{"compound": "ZnFeRuY₂", "space_group": "Imm2", "method": "GGA-PBEsol", "atomic volume [Å3/atom]": 19}
{"compound": "GaAlSc", "space_group": "I4/mmm", "method": "r²SCAN", "mass density [g/cm³]": 4.307, "average nearest-neighbor distance [Å]": 2.764, "lattice constant a [Å]": 3.956, "lattice parameter c [Å]": 13.96, "average nearest-neighbor distance at the 9-coordinate Ga site [Å]": 2.785}
{"compound": "beta-Al2TiO5", "space_group": "Cmcm", "system": "+2% uniaxial strain along [001]", "method": "HSE", "calculated energy band gap [eV]": 4.8}
{"compound": "Cs2ScAlTe4", "space_group": "C2", "method": "GGA-PBEsol", "remark": "doubtful", "electron effective mass [mₑ]": 1.10}
{"compound": "ordered Sc₀.₅Al₀.₅N", "space_group": "I4₁/amd", "system": "-3% biaxial strain in the (110) plane", "method": "r2SCAN+rVV10", "atomic volume [Å3/atom]": 10}
{"compound": "LaCsS₂O₈", "space_group": "P3̄m1", "method": "SevenNet-0 (machine-learned potential)", "minimum optical phonon frequency ω_min at the Γ point (imaginary modes negative) [cm-1]": -46.15}
{"compound": "LaAuSn", "space_group": "P63mc", "system": "+1% biaxial strain in the (0001) plane", "method": "PET-OMat-S (machine-learned potential)", "minimum optical phonon frequency ω_min at the Γ point (imaginary modes negative) [cm-1]": 51.03}
{"compound": "Pt₆MoAl", "space_group": "P4/mmm", "method": "PET-OMAD-S (machine-learned potential)", "bulk modulus K [GPa]": 252}
{"compound": "ZrHfSe4", "space_group": "P2/m", "method": "HSE", "calculated energy band gap [eV]": 1.0}
{"compound": "ordered InP₀.₄As₀.₄Sb₀.₂", "space_group": "Cm", "system": "+0.8% uniaxial strain along [100]", "method": "r²SCAN", "atomic volume [Å3/atom]": 29}
{"compound": "Pt₆ZrSi₄", "space_group": "P6̄m2", "method": "GGA-PBEsol", "remark": "doubtful: the average over energy may be far from the value at the Fermi level itself, and can even change the other way", "near-Fermi-level density of states (DOS, window half-width ≈ 0.4 eV) [states/eV per atom]": 0.356}
{"compound": "1T-hafnium disulphide", "method": "r2SCAN+D3(BJ)", "atomic volume [Å3/atom]": 22}
{"compound": "NiPt₂Ir", "space_group": "Pmmm", "method": "PBEsol+DMFT", "max. long-lived d moment (PM state) [μB]": 0.262, "largest instantaneous d-shell magnetic moment [μB]": 1.053, "effective mass enhancement": 1.325}
{"compound": "Ga₆P₂AsSb₃", "space_group": "P3m1", "method": "r²SCAN", "lattice constant a [Å]": 4.128, "lattice parameter c [Å]": 20.21, "mass density [g/cm³]": 5.124, "average nearest-neighbor distance [Å]": 2.477, "min. Ga–1NN distance [Å]": 2.365, "longest Ga bond length in the first coordination shell [Å]": 2.656}
{"compound": "MnCo3Ga4", "space_group": "P4/mmm", "method": "r²SCAN", "remark": "doubtful: the cells may be in different spin or electronic states, so their differences needn't come from the stated change; without LO-TO splitting", "highest phonon wavenumber at q = 0 (without LO–TO splitting) [cm-1]": 253}
{"compound": "ordered Hf₀.₇₅Ti₀.₂₅Ir", "space_group": "Imm2", "system": "-1% biaxial strain in the (100) plane", "method": "optB88-vdW", "calculated energy band gap [eV]": 0.0}